First-principles data

Calculations on a CsLiO(100) slab (P2$_{1}$/c) with r2SCAN+rVV10 yield an E$_{vac}$ − E$_{CBM}$ (semilocal DFT) of -1.04 eV and a semilocal IP of 2.11 eV.
With r2SCAN+rVV10, we obtain for a Ba$_{2}$Sr$_{2}$ZrW$_{3}$O$_{6}$N$_{6}$(100) slab (Amm2) (remark: from the mean of two faces 2.2 eV apart) an E$_{vac}$ − E$_{CBM}$ (semilocal DFT) of 1.32 eV and a semilocal IP of 2.43 eV.